Q: What does DSH+SOC give for ScInO3 (space group No. 31)?
A: The calculated band gap Eg is 4.56 eV.

Task: estimate the HSE06 result for Co4Al3Si (space group No. 229).
Answer: calculated band gap Eg 0.00 eV

Q: What does HSE06 give for TaNiCo (space group No. 194)?
A: The calculated band gap Eg is 0.00 eV.

Q: What does r²SCAN+SOC give for Y4SnN2S (space group P-6m2)?
A: The calculated band gap Eg is 0.00 eV.